First-principles data

r2SCAN gives intermetallic TaPt (Amm2) a density of 18.88 g cm⁻³, an avg. NN distance rNN of 2.714 Å, a lattice constant a of 4.656 Å, a length of lattice vector b of 8.297 Å, a cell length c of 5.137 Å and a ⟨dNN⟩ (Ta site, 12-fold coordination) of 2.883 Å.